First-principles data

r²SCAN with half a core hole gives an O atom (neighbours Ga at 1.91 Å (which has 5 O), Zn at 2.01 Å (5 O), In at 2.08 Å (4 O); 2.61 Å from the defect) at an O vacancy (charge 0; the missing O was bonded to 2 In, 1 Ga and 1 Zn; nearest metals In at 1.8 Å, Zn at 1.9 Å, Ga at 2.2 Å, In at 2.7 Å and Zn at 3.2 Å) in amorphous InGaZnO4 (a-InGaZnO4) (1 eV broadening, energy scale calibrated to ZnO's measured peak) (remark: such values missed their lab check; a learned potential made the glass) an onset energy of the oxygen K-edge NEXAFS spectrum at the 0.25 Mb level of 531.06 eV, a center of gravity of the O K-edge absorption from 528 to 548 eV of 538.61 eV, an energy of the 1st of 3 peaks in the oxygen K-edge X-ray absorption spectrum of 534.2 eV, an energy position of oxygen K-edge XANES peak 2 of 3 of 540.3 eV and an O K-edge absorption peak energy (3rd of 3 peaks) of 545.1 eV.